r²SCAN run on LiSrTl (space group #189) finished: energy of formation = -0.32 eV per atom